1. Cd4Sn3Se2Te5 (space group R3m): DFT (PBEsol) average volume per atom 27.3 Å³/atom